Within GGA-PBEsol, a neutral Al-on-Fe antisite in TbFe4Al8 (I4/mmm) (26-atom cell) is found to have a density of states within about 0.4 eV of the Fermi level of 0.998 states/eV per atom, a spin polarisation near the Fermi level of -57.67 %, a net spin moment of the cell of 19.89 μB and a largest spin moment on one atom of 5.916 μB.
Within GGA-PBEsol, the AlAsInP(0 1 0) surface (Cm) (4.1 Å thin film) is found to have a surface energy of 0.60 J/m2.
Re substituting for Mg in MgO (Fm-3m) (1 in 27) was studied in SevenNet-0 (machine-learned potential), where its substitution energy equals 7.71 eV.
A neutral tellurium-on-beryllium antisite defect in Be2STe3Zn2 (P-4m2) (32-atom simulation cell, with respect to the elemental phases) was studied in r²SCAN, where its defect formation energy equals 3.39 eV.